[LAK on r2SCAN geometries] a-InGaZnO (In:Ga:Zn = 1:3:2), O atom (bonded to 3 Ga; 3.07 Å from the defect) at an O vacancy (charge 0; the missing O was bonded to 3 Ga; nearest metals Ga at 1.6 Å, Ga at 2.5 Å, Zn at 2.6 Å, Ga at 2.6 Å and Ga at 3.3 Å) (remark: such values missed their lab check; a learned potential made the glass): ¹⁷O quadrupolar coupling constant C_Q = 5.19 MHz
[DFT (r2SCAN)] amorphous Ga-Zn mixed oxide with a molar Ga-to-Zn ratio of 2:1, O atom (bonded to 2 Ga and 1 Zn; 2.45 Å from the defect) at an O vacancy with one H 3.0 Å away (charge -1; as H on metal; the missing O was bonded to 2 Ga and 2 Zn; the metals nearest to the vacant site are Ga at 1.1 Å, Ga at 1.7 Å, Zn at 2.5 Å, Ga at 3.2 Å and Zn at 3.4 Å) (remark: such values missed their lab check; a learned potential made the glass; metals trap two of the electrons; includes a lasting rearrangement of the glass): ¹⁷O quadrupolar coupling constant C_Q = 4.96 MHz, quadrupole asymmetry parameter η = 0.41
[DFT (r2SCAN)] a-InGaZnO (In:Ga:Zn = 2:3:1), O atom (neighbours Ga at 1.81 Å (which has 4 O), Ga at 1.87 Å (4 O), Zn at 1.92 Å (4 O); 2.65 Å from the defect) at an O vacancy (charge 0; the missing O was bonded to 1 In, 2 Ga and 1 Zn; nearest metals In at 1.6 Å, Ga at 1.7 Å, Ga at 2.3 Å, Zn at 2.8 Å and Ga at 3.4 Å) (remark: such values missed their lab check; a learned potential made the glass): ¹⁷O quadrupolar coupling constant C_Q = 5.26 MHz, quadrupole asymmetry parameter η = 0.75
[DFT (r2SCAN)] amorphous In-Ga mixed oxide with a molar In-to-Ga ratio of 3:1, O atom (bonded to 3 In; 2.28 Å from the defect) at an O vacancy holding two H (charge 0; as two H on metals; the missing O was bonded to 2 In and 2 Ga; nearest metals Ga at 1.8 Å, In at 2.3 Å, Ga at 2.5 Å, In at 2.6 Å and Ga at 3.5 Å) (remark: such values missed their lab check; a learned potential made the glass): ¹⁷O quadrupolar coupling constant C_Q = 6.27 MHz, quadrupole asymmetry parameter η = 0.33
[LAK on r2SCAN geometries] amorphous In-Ga-Zn oxide (In:Ga:Zn = 5:1:3), O atom (bonded to 4 In at 2.09 to 2.29 Å) (the higher in coupling of 2 such), defect-free, quenched sample 6 (remark: such values missed their lab check; a learned potential made the glass): ¹⁷O quadrupolar coupling constant C_Q = 2.20 MHz
[r2SCAN with semicore states] a-InGaZnO (In:Ga:Zn = 1:2:1), O atom (bonded to 3 In and 1 Ga at 1.88 to 2.39 Å), defect-free, quenched sample 8 (remark: such values missed their lab check; a learned potential made the glass): ¹⁷O quadrupolar coupling constant C_Q = -2.31 MHz
[DFT (r2SCAN)] a-InGaZnO (In:Ga:Zn = 3:2:1), O atom (bonded to 1 In, 1 Ga and 1 Zn; 3.02 Å from the defect) at an O vacancy (charge 0; the missing O was bonded to 3 In and 1 Zn; nearest metals In at 1.9 Å, Zn at 1.9 Å, In at 2.1 Å, In at 3.2 Å and Zn at 3.5 Å) (remark: such values missed their lab check; a learned potential made the glass; it may ionize in a larger cell): ¹⁷O quadrupolar coupling constant C_Q = 4.01 MHz, quadrupole asymmetry parameter η = 0.87
[LAK on r2SCAN geometries] amorphous In-Ga mixed oxide with a molar In-to-Ga ratio of 2:1, O atom (bonded to 2 In and 1 Ga at 1.84 to 2.13 Å), defect-free, quenched sample 3 (remark: such values missed their lab check; a learned potential made the glass): ¹⁷O quadrupolar coupling constant C_Q = 2.82 MHz
[DFT (r2SCAN)] amorphous In-Ga mixed oxide with a molar In-to-Ga ratio of 1:2, O atom (bonded to 3 Ga; 3.24 Å from the defect) at an O vacancy with one H 2.3 Å away (charge -1; as H on metal; the missing O was bonded to 1 In and 3 Ga; the metals nearest to the vacant site are Ga at 1.6 Å, Ga at 1.7 Å, Ga at 2.3 Å, In at 2.7 Å and Ga at 3.3 Å) (remark: such values missed their lab check; a learned potential made the glass; metals trap two of the electrons, and in HSE06 such forms are almost never as stable as charge +1): ¹⁷O quadrupolar coupling constant C_Q = 6.91 MHz, quadrupole asymmetry parameter η = 0.28
[r2SCAN with semicore states] amorphous In-Zn oxide (In:Zn = 2:1), O atom (bonded to 3 In and 1 Zn at 1.98 to 2.26 Å), defect-free, quenched sample 3 (remark: such values missed their lab check; a learned potential made the glass): ¹⁷O quadrupolar coupling constant C_Q = 1.68 MHz
[r2SCAN with semicore states] In2O3 in the amorphous phase, O atom (bonded to 4 In at 2.07 to 2.49 Å), defect-free, quenched sample 5 (remark: such values missed their lab check; a learned potential made the glass): ¹⁷O quadrupolar coupling constant C_Q = -1.31 MHz
[LAK on r2SCAN geometries] a-InGaZnO (In:Ga:Zn = 1:4:1), O atom (bonded to 1 In and 2 Ga; 3.37 Å from the defect) at an O vacancy holding two H (charge 0; as two H on metals; the missing O was bonded to 1 In, 1 Ga and 2 Zn; nearest metals Zn at 1.9 Å, Zn at 2.0 Å, In at 2.2 Å, Ga at 2.3 Å and Ga at 3.6 Å) (remark: such values missed their lab check; a learned potential made the glass; includes a lasting rearrangement of the glass): ¹⁷O quadrupolar coupling constant C_Q = 4.99 MHz
[LAK on r2SCAN geometries] a-InGaZnO (In:Ga:Zn = 5:1:6), O atom (bonded to 1 Ga and 3 Zn; 2.90 Å from the defect) at an O vacancy holding one H (charge +1; as H on metal; the missing O was bonded to 2 In and 1 Ga; nearest metals Ga at 1.8 Å, In at 2.5 Å, In at 2.5 Å, Zn at 3.2 Å and In at 3.6 Å) (remark: such values missed their lab check; a learned potential made the glass): ¹⁷O quadrupolar coupling constant C_Q = 1.84 MHz
[LAK on r2SCAN geometries] a-InGaZnO (In:Ga:Zn = 2:1:3), O atom (bonded to 1 In and 2 Zn; to 2 In and 2 Zn without the defect; 2.39 Å from the defect) at an O vacancy holding two H (charge +2; as one H on metal and a hydroxyl; the missing O was bonded to 4 In; nearest metals In at 2.2 Å, In at 2.2 Å, In at 2.5 Å, Zn at 3.0 Å and In at 3.1 Å) (remark: such values missed their lab check; a learned potential made the glass; includes a lasting rearrangement of the glass): ¹⁷O quadrupolar coupling constant C_Q = 4.00 MHz
[LAK on r2SCAN geometries] amorphous In-Zn oxide (In:Zn = 1:1), O atom (bonded to 2 In and 2 Zn; 3.18 Å from the defect) at interstitial H (charge -1; as H on metal; nearest metals Zn at 1.6 Å, Zn at 1.7 Å, In at 3.3 Å, Zn at 3.5 Å and In at 3.6 Å) (remark: such values missed their lab check; a learned potential made the glass; usually not the lowest form at this charge): ¹⁷O quadrupolar coupling constant C_Q = 1.26 MHz
[LAK on r2SCAN geometries] amorphous In-Ga mixed oxide with a molar In-to-Ga ratio of 1:1, O atom (bonded to 2 In and 1 Ga; 3.96 Å from the defect) at an O vacancy with one H 3.4 Å away (charge -1; as H on metal; the missing O was bonded to 3 In and 1 Ga; the metals nearest to the vacant site are In at 1.5 Å, In at 2.0 Å, Ga at 2.2 Å, In at 3.3 Å and Ga at 3.6 Å) (remark: such values missed their lab check; a learned potential made the glass; metals trap two of the electrons, and in HSE06 such forms are almost never as stable as charge +1): ¹⁷O quadrupolar coupling constant C_Q = 4.73 MHz